Computed values

| Compound | Space group | Case | Theory | Remark | Result |
|---|---|---|---|---|---|
| W5As4 | - | (110) film, about 14 Å thick, with Bi for the outermost As | DFT (PBEsol) | - | vacuum work function 4.02 eV |
| Ru3NiAl6 | Amm2 | (010) surface, 8.6 Å film | DFT-LDA | - | vacuum work function 4.72 eV |
| GeSiO4 | Cmmm | S substituting for O (SO) (next to 2 Ge and 1 Si), 1 in 32 | HSE06 hybrid DFT | - | a-axis lattice constant 6.167 Å; b 6.150 Å; c lattice constant 2.777 Å; ⟨d_NN⟩ (dopant site, 3-fold coordination) 2.083 Å; per-atom volume change ΔV/V_0 3.364 % |
| InAl5P3Sb3 | P3m1 | Zn substituting for In (ZnIn), 1 in 4 | HSE06 hybrid DFT | doubtful: it includes the strain energy of another functional's geometry | substitution energy E_sub -0.43 eV |
| Mg3ZnO4 | P-43m | Cu substituting for Zn (CuZn), 1 in 4 | DFT (PBEsol) | - | substitution energy E_sub 2.74 eV |
| Mn2CoGe | P4/mmm | - | r2SCAN meta-GGA | - | electronic density of states near the Fermi level (within about 0.4 eV) 0.618 states/eV per atom; spin polarization around the Fermi energy -27.49 %; max. atomic spin moment m_s 2.862 Bohr magnetons |
| TiCo4Pt | F-43m | - | r2SCAN meta-GGA | doubtful | electronic density of states near the Fermi level (within about 0.4 eV) 1.050 states/eV per atom; spin polarization around the Fermi energy -56.67 %; max. atomic spin moment m_s 1.882 Bohr magnetons |
| Ca2Ir4Ga3Sn | P-4m2 | neutral vacant Ir site (VIr) (site 1 of 3), 30-atom cell | r²SCAN+SOC | - | electronic density of states near the Fermi level (within about 0.4 eV) 0.428 states/eV per atom |
| Ca3Ga2O6 | I4/mmm | (101) surface, 11.1 Å film | r2SCAN meta-GGA | - | calculated min. direct gap 2.872 eV |
| Ca2Zn3Al | P63/mmc | - | TM | doubtful: it includes the strain energy of another functional's geometry | ΔH_f -0.26 eV/atom |
| CaHf4S8 | R-3m | neutral vacant S site (VS) (3-fold site), 26-atom cell | r2SCAN meta-GGA | - | average outward displacement of the defect's nearest neighbors -0.007 Å; largest host-atom relaxation distance 0.038 Å |
| GeSi3C3Sn | Pm | As substituting for Sn (AsSn), 1 in 4 | optPBE-vdW | - | electronic density of states near the Fermi level (within about 0.4 eV) 0.075 states/eV per atom |
| Y7Pd2Se2 | Imm2 | neutral Y vacancy (next to 2 Pd and 2 Se), 33-atom cell, from the pure elements | DFT (PBEsol) | - | formation energy E_f 2.53 eV |
| In2Ga5P7 | Cm | - | HSE06 hybrid DFT | - | calculated largest E_g near the Fermi energy 2.197 eV; calculated electronic gap between occupied and empty levels 2.197 eV |
| FeCo6Ni2 | Immm | (110) surface, 9.3 Å film | DFT (PBEsol) | doubtful | spin polarization around the Fermi energy -72.78 % |
| Al7P2As3Sb2 | R3m | neutral vacant Al site (VAl) (site 4 of 7), 56-atom cell, from the pure elements | r²SCAN+D3(BJ) | doubtful: it includes the strain energy of another functional's geometry | formation energy E_f 4.22 eV |
| HfRh2Ag | P4/mmm | neutral Hf-on-Ag antisite (HfAg), 32-atom cell | r2SCAN meta-GGA | - | average outward displacement of the defect's nearest neighbors 0.018 Å; largest host-atom relaxation distance 0.136 Å |
| AcPtI | - | sheet | DFT-LDA | - | conduction band minimum below the vacuum level 4.09 eV |
| ZrPd12Bi3 | P4/mmm | - | HISS | doubtful: the average over energy may be far from the value at the Fermi level itself, and can even change the other way | electronic density of states near the Fermi level (within about 0.4 eV) 0.391 states/eV per atom |
| CaCo4In6 | I-42m | (100) face, 9.9 Å film | r2SCAN meta-GGA | - | electronic density of states near the Fermi level (within about 0.2 eV) 0.493 states/eV per atom; spin polarization around the Fermi energy 4.33 %; max. atomic spin moment m_s 1.929 Bohr magnetons |
| TaAg3 | P4/mmm | - | EAM (force field) | - | V/N 17.7 Å3/atom |
| MgCuHfO4 | Imma | - | SOGGA | doubtful: it includes the strain energy of another functional's geometry | ΔH_f -2.30 eV/atom |
| BaCoSi2 | Pmmn | - | DFT (PBEsol) | without LO-TO splitting | ω_max(Γ) 402 1/cm |
| Ru2AlSi | P4/mmm | Ir substituting for Ru (IrRu), 1 in 16 | DFT (PBEsol) | - | electronic density of states near the Fermi level (within about 0.4 eV) 0.387 states/eV per atom |